## B4SbAsP2 (#6), 2/2 SL
PET-OMat-S (machine-learned potential) results
formation energy: -0.03 eV atom⁻¹

## ordered Ta0.5Nb0.5MnNi2 (#123), 1/1 SL
WC results
remark: doubtful: it includes the strain energy of another functional's geometry
formation energy: -0.19 eV atom⁻¹